DFT results

| compound | symmetry | case | theory | remark | result |
|---|---|---|---|---|---|
| (11-20) Sc4C2SSe surface | P-6m2 | 3.4 Å thick film | r2SCAN+SOC | - | calculated lowest direct band-gap energy E_dir 1.717 eV |
| BiSrBaSbO6 | R3 | Rb_Ba, 1 of 4 replaced | MACE-MPA-0 (machine-learned potential) | - | energy of substitution 3.04 eV |
| lanthanum tantalate | Cmc21 | C_O (site 3 of 4), 1 of 16 replaced | GGA-PBEsol | - | cell parameter a 3.929 Å; b lattice parameter 14.65 Å; c-axis lattice parameter 5.712 Å; d_avg (doped site to nearest atom) 2.105 Å; ΔV_atom/V_atom 1.548 % |
| U2CrN3 | Immm | (010) surface, 7.4 Å film | GGA-PBEsol | doubtful | D(E) averaged from about 0.2 eV below to about 0.2 eV above EF 1.195 states/eV per atom; spin polarization near EF 58.04 %; maximum local spin moment 2.166 μB |
| intermetallic Y8Ru | P-62m | V_Y⁰ (13-fold site), 27 atoms per supercell | SCAN+rVV10 | - | D(E) averaged from about 0.4 eV below to about 0.4 eV above EF 1.295 states/eV per atom |
| rubidium palladium sulfide Rb2Pd3S4 | Fddd | - | GGA-PBEsol | - | calculated E_gap 1.25 eV |
| (001) intermetallic HfPd4Au4 surface | I4/mmm | 7.8 Å thick film | PET-OMat-S (machine-learned potential) | - | surface energy per unit area 1.41 J/m^2 |
| intermetallic Ru6Co6Cu3Ni | Fmm2 | - | GGA-PBEsol | - | average nearest-neighbor distance around Ni (CN = 12) 2.542 Å |